formula, space group, case, method, remark, result
zincblende AsIn, F4̄3m, -0.75% uniaxial strain along [111], PET-OMat-S+D3(BJ) (machine-learned potential), -, E_strained − E_unstrained 0.452 meV per atom; uniaxial stress σ (positive in tension) -0.659 GPa
LaS₃Y, P3m1, -0.5% uniaxial strain along [11-20], PBEsol, -, a-axis lattice constant 4.496 angstrom; cell parameter along the c axis 6.887 angstrom; volumetric mass density 4.481 g/cc; mean nearest-neighbor separation 2.759 angstrom; minimum first-shell distance around Y 2.662 angstrom; distance from yttrium to the furthest atom in its first coordination sphere 2.675 angstrom
CNTaV, Pmm2, -1.5% uniaxial strain along [100], PBE, -, computed VBM–CBM gap 0.00 eV
O₄SiSn, F4̄3m, at 1.5 GPa, PBEsol, -, lowest Γ-point phonon frequency excluding acoustic modes (imaginary reported as negative) -134.2 cm^-1; one-third of the trace of the high-frequency dielectric tensor 2.218
Fe₂NiRu, P4/mmm, at 5 GPa, PBE, -, DOS near EF (about ±0.2 eV) 1.338 states/eV per atom; spin polarisation near the Fermi level -14.40 %; largest local magnetic moment (spin contribution) 2.369 μB
BiCoZr, F4̄3m, -, PBE, without LO-TO splitting, ω_max(Γ) 210 cm^-1
GaTa, Cmmm, +3% uniaxial strain along [010], LDA, -, V/N 16.0 Å3/atom
AlAsGa₄PSb₃, Cm, "+3% uniaxial strain along [001], other dimensions held", PET-MAD-S 1.6+D3(BJ) (machine-learned potential), -, E_strained − E_unstrained 8.291 meV per atom; uniaxial stress σ (positive in tension) 3.434 GPa